Calculated properties

ZrWGe in P4/nmm by PBEsol => density of states within about 0.2 eV of the Fermi level 0.643 states/eV per atom
CuAg2N in C2/m by r2SCAN => density of states within about 0.2 eV of the Fermi level 0.357 states/eV per atom
W2Mn4GeSi in P4/mmm, No. 123 by HSE06 => density of states within about 0.2 eV of the Fermi level 0.120 states/eV per atom, shear modulus (Hill average) 141.5 GPa, Young's modulus (Hill average) 364.1 GPa, elastic constant C11 490.6 GPa, elastic constant C12 202.2 GPa, elastic constant C13 159.2 GPa
La6GeAs2 in Amm2, No. 38 by PBEsol (remark: doubtful: it relaxed to a cell whose proportions differ from the given one's by over 8%) => density of states within about 0.2 eV of the Fermi level 1.153 states/eV per atom
W2Nb in Cmcm by HSE06 => density of states within about 0.2 eV of the Fermi level 0.361 states/eV per atom
TiNb5NiPt in Pmm2, No. 25, +1.5% biaxial strain in the (100) plane, other dimensions held by PBEsol => density of states within about 0.2 eV of the Fermi level 0.841 states/eV per atom, energy relative to the unstrained cell 10.77 meV/atom, mean in-plane stress, positive in tension 6.842 GPa
CuNi5Mn2 in I4/mmm, No. 139 by PBEsol => density of states within about 0.2 eV of the Fermi level 0.994 states/eV per atom, spin polarisation near the Fermi level 20.13 %, largest spin moment on one atom 3.186 μB
HfAgZn2 in Fm-3m, No. 225 by PBEsol => density of states within about 0.2 eV of the Fermi level 0.461 states/eV per atom, mean Fermi velocity 5.227 10⁵ m/s, shear modulus (Hill average) 41.27 GPa, Young's modulus (Hill average) 111.3 GPa, elastic constant C11 151.4 GPa, elastic constant C12 108.7 GPa
VCr2Mn3 in P4/mmm, No. 123 by r2SCAN => density of states within about 0.2 eV of the Fermi level 1.219 states/eV per atom
LaCeCu2Si2 in P-3m1 by r2SCAN => density of states within about 0.2 eV of the Fermi level 0.631 states/eV per atom, spin polarisation near the Fermi level 54.70 %, largest spin moment on one atom 0.897 μB
Hf3PdCoAgAl3 in P-6, No. 174, on the lattice of Hf3PdCoCuAl3 by LDA => density of states within about 0.2 eV of the Fermi level 0.398 states/eV per atom
B2 NiMn in Pm-3m, +1% biaxial strain in the (001) plane, other dimensions held by PBEsol+SOC => density of states within about 0.2 eV of the Fermi level 0.755 states/eV per atom, largest spin moment on one atom 3.450 μB, largest orbital moment on one atom, in size 0.047 μB
Sn2GePb in P-6m2, No. 187, -1.6% biaxial strain in the (10-10) plane by HSE06 => density of states within about 0.2 eV of the Fermi level 0.074 states/eV per atom
TiAgZn2 in Fm-3m by MS2 => density of states within about 0.2 eV of the Fermi level 0.590 states/eV per atom, mean Fermi velocity 3.559 10⁵ m/s
MnCo in Pm-3m, +4.5% uniaxial strain along [001], other dimensions held by r2SCAN => density of states within about 0.2 eV of the Fermi level 0.804 states/eV per atom, mean Fermi velocity 3.417 10⁵ m/s, spin polarisation near the Fermi level 81.86 %, largest spin moment on one atom 3.064 μB, energy relative to the unstrained cell 22.54 meV/atom, uniaxial stress, positive in tension 11.91 GPa
Mn3B4 in Immm, No. 71, +2% biaxial strain in the (010) plane, other dimensions held by PBEsol => density of states within about 0.2 eV of the Fermi level 0.615 states/eV per atom, spin polarisation near the Fermi level 17.68 %, largest spin moment on one atom 1.857 μB, energy relative to the unstrained cell 10.71 meV/atom, mean in-plane stress, positive in tension 10.90 GPa [lab value: unstrained Mn3B4 (orthorhombic, Immm): ordered moment = 0.44 μB (for Mn, 4.2 K, Mn II site)]
TaGeW2Si2 in Amm2, No. 38, at 10 GPa by r2SCAN => density of states within about 0.2 eV of the Fermi level 0.530 states/eV per atom
BaAg2PbSi in I4mm, No. 107 by r2SCAN => density of states within about 0.2 eV of the Fermi level 0.371 states/eV per atom
HfTaSe4 in P-3m1, No. 164, +0.5% biaxial strain in the (0001) plane by rev-vdW-DF2 => density of states within about 0.2 eV of the Fermi level 0.421 states/eV per atom, energy relative to the unstrained cell 0.441 meV/atom, mean in-plane stress, positive in tension 0.705 GPa
Co3NiAl2 in Cm, No. 8 by HISS => density of states within about 0.2 eV of the Fermi level 0.214 states/eV per atom, spin polarisation near the Fermi level -3.35 %, largest spin moment on one atom 1.852 μB
BaBiS3 in Pm-3m, No. 221 by HSE06 => density of states within about 0.2 eV of the Fermi level 0.222 states/eV per atom, shear modulus (Hill average) 29.55 GPa, Young's modulus (Hill average) 75.50 GPa, elastic constant C11 111.9 GPa, elastic constant C12 28.93 GPa, elastic constant C44 23.49 GPa
SrAu3Ga2 in P6/mmm, No. 191 by AM05 => density of states within about 0.2 eV of the Fermi level 0.447 states/eV per atom
SrWF6 in Fm-3m, started as I4/m by PBEsol (remark: doubtful: the average over energy may be far from the value at the Fermi level itself, and can even change the other way) => density of states within about 0.2 eV of the Fermi level 1.905 states/eV per atom
LaCoGe in P4/nmm, No. 129, -2.25% biaxial strain in the (001) plane, other dimensions held by rVV10 => density of states within about 0.2 eV of the Fermi level 0.598 states/eV per atom, spin polarisation near the Fermi level 35.02 %, largest spin moment on one atom 0.462 μB, mean in-plane stress, positive in tension -4.275 GPa